{"compound": "K2LiAgSe2", "space_group": "P-4m2", "method": "SCAN0", "remark": "doubtful: it includes the strain energy of another functional's geometry", "excess enthalpy over a mechanical mixture of P4/nmm KAgSe and P4/nmm KLiSe [meV per atom]": -1.875}